First-principles data

A Zn atom (bonded to 4 O; 3.29 Å from the defect) at an O vacancy holding one H (charge +1; as H on metal; the missing O was bonded to 3 In and 1 Zn; nearest metals Zn at 2.0 Å, In at 2.3 Å, In at 2.4 Å, In at 2.8 Å and In at 2.8 Å) in amorphous In-Ga-Zn oxide (In:Ga:Zn = 5:1:6) was studied in DFT (r2SCAN) (remark: not checked against measurements; a learned potential made the glass; without the cell's charged background, about 0.2 eV higher per unit of positive charge; with the core hole its sign may differ), where its initial-state ΔBE(Zn 1s) vs. the Zn mean in the defect-free film equals 0.02 eV and its Zn 1s binding energy shift in the initial-state approximation, relative to the same atom without the defect equals -0.05 eV.
Within hybrid DFT (HSE06), a C dangling bond (backed by three Si, a C adatom over a second-layer C) with added SH near the interface of SiO2 on the polar faces of 4H-SiC (0.4 Å into the amorphous SiO₂ from interface 1, the Si face (0001) of 4H-SiC against SiO₂) (remark: one site in one model; shallow levels aren't counted; a lower structure may be missing; the passivant also bonds to other atoms; the defect moves or rebonds away from this site; a nearby site is lower; a lower state of another sort isn't counted; its depth differs with its charge) is found to have a stable charge state at the VBM of 4H-SiC of 2 e and a q(E_F = E_C), 4H-SiC of 0.00 e.